First-principles data

AM05 predicts that vanadium molybdenum oxide (VMoO2) (R-3m) has a ΔH_f of -1.56 eV per atom.
HSE12s+SOC gives CaPt3Cu2 (P6/mmm) (on the lattice of BaPt3Cu2) (remark: doubtful) a density of states within about 0.2 eV of the Fermi energy of 0.290 states/eV per atom.
WC gives Ba3Sr3Zn2 (Immm) an average volume per atom of 38.9 Å³ per atom.
r²SCAN gives ordered Cd0.6Hg0.4S0.8Te0.2 (Imm2) (-1.5% (100) biaxial strain) an average volume per atom of 27.0 Å³ per atom.
r²SCAN+SOC predicts that Ca2Os2SiGeC (Cm) has an average volume per atom of 17.7 Å³ per atom.
vdW-DF3-opt1 predicts that BaZrAsPO8 (Cm) (remark: doubtful) has a direction-averaged hole mass m_h (harmonic mean) of 4.088 m_0.
HSE12s predicts that BaN6 (Fddd) has a calculated band gap of 4.98 eV.
HSE06 predicts that tin lead silicide (Sn2PbSi) (P3m1) has a lowest q = 0 optical phonon frequency ν_opt (minus sign if imaginary) of 24.52 cm⁻¹.